When P vacancy in CuP10 (space group P-1) (site 2i at 0.17 0.13 0.01) is calculated with DD-RSH-CAM, the E(+1/0) - E_VBM is 0.01 eV, the E_CBM - E(+1/0) is 1.72 eV, the E(0/−1) - E_VBM is 0.75 eV and the E_CBM - E(0/−1) is 0.97 eV. When the Hf(Al)–Mg(Al) complex in theta-Al₂O₃ (space group C2/m, no. 12) is calculated with HSE06 hybrid DFT, the E_bind (> 0 is attractive) for Fermi energy at the valence band edge is 0.07 eV, the E_bind (> 0 is attractive) for Fermi energy at mid-gap is 0.68 eV, the E_bind (> 0 is attractive) for Fermi energy at the conduction band edge is -0.17 eV and the E_bind (> 0 is attractive) for neutral pair from neutral constituents is 5.76 eV. We ran r2SCAN+rVV10 with HSE06 band edges on the Va(Li) defect in Cs1 Hg1 Li1 S2 (space group Cmme, no. 67) (under the most favorable growth conditions for the defect) (remark: further charges may be stable) and found that its formation energy in the +3 charge state with the Fermi level at the valence band maximum is 0.47 eV, its formation energy in the +2 charge state with the Fermi level at the valence band maximum is 0.72 eV, its formation energy in the +1 charge state with the Fermi level at the valence band maximum is 0.56 eV and its formation energy in the -1 charge state with the Fermi level at the valence band maximum is 2.37 eV. We ran r2SCAN meta-GGA on N on Si's site next to a vacancy of Si in diamond cubic Si (space group Fd-3m) and found that its E(+1/0) - E_VBM is 0.06 eV and its E(0/−1) - E_VBM is 0.54 eV.